First-principles data

Q: What does LDA give for gallium aluminum phosphide (GaAl₂P₃) (space group #156) (biaxial ε_∥ = -0.8%, (0001) plane)?
A: The lowest optical phonon at the zone centre (negative if imaginary) is 80.71 cm⁻¹ and the mean electronic relative permittivity is 9.039.

Q: What does rigid-ion Morse (force field) give for BaGe₂MgO₈Sr₂ (space group #164) (with the lattice vectors of BaSr₂MgSi₂O₈)?
A: The lowest optical phonon at the zone centre (negative if imaginary) is -100.3 cm⁻¹.

Task: estimate the PBE result for stannite silver zinc tin sulfide (sheared by +1.8% between the [110] and [001] axes).
Answer: lowest optical phonon at the zone centre (negative if imaginary) 44.62 cm⁻¹

Task: estimate the PBE result for a nanosheet of ordered MoSe₀.₅S₁.₅ (both in-plane lattice constants changed by +1.6%).
Answer: lowest optical phonon at the zone centre (negative if imaginary) 131.0 cm⁻¹